When tetragonal TiPd6Pt (P4/mmm) is calculated with r2SCAN meta-GGA, the Ti 3d partial density of states at the Fermi level per eV per Ti atom is 0.67, the Pd 4d partial density of states at the Fermi level per eV per Pd atom is 0.80 and the Pt 5d partial density of states at the Fermi level per eV per Pt atom is 1.31.

When monoclinic Pt5Cu2 (C2/c) is calculated with r2SCAN meta-GGA, the Pt 5d partial density of states at the Fermi level per eV per Pt atom is 1.03 and the Cu 3d partial density of states at the Fermi level per eV per Cu atom is 0.32.

When monoclinic Pd6Zn2Bi (C2/m) is calculated with r2SCAN meta-GGA, the Pd 4d partial density of states at the Fermi level per eV per Pd atom is 0.45, the Zn 3d partial density of states at the Fermi level per eV per Zn atom is 0.009, the Bi 6s partial density of states at the Fermi level per eV per Bi atom is 0.096 and the Bi 6p partial density of states at the Fermi level per eV per Bi atom is 0.77.

We ran r2SCAN+rVV10 on monoclinic Y4GeTe2S (P2/m) and found that its Y 4d partial density of states at the Fermi level per eV per Y atom is 0.57, its Ge 4s partial density of states at the Fermi level per eV per Ge atom is 0.004, its Ge 4p partial density of states at the Fermi level per eV per Ge atom is 0.10, its Te 5s partial density of states at the Fermi level per eV per Te atom is 0.004, its Te 5p partial density of states at the Fermi level per eV per Te atom is 0.080 and its S 3p partial density of states at the Fermi level per eV per S atom is 0.044.